{"compound": "HfSn2S6 (hafnium tin sulfide)", "space_group": "P-31m", "method": "HSE06+D3", "theoretical energy gap [eV]": 1.39}